Computed values

Calculations on the recoil ejection of Mo from the surface of monolayer of MoS₂ with S replaced by Cl at 1.4 per nm² (θ = 0° kick along the outward normal to Mo, anchored by 5 Mo-S and 1 Mo-Cl bonds, 1.77 Å below the highest atom, 1.40 nm² cell, 0 K) with r2SCAN molecular dynamics (remark: not checked against measurements) yield an estimated asymptotic outward kinetic energy of MoCl for an initial recoil energy of 15.7 eV of 0.79 eV.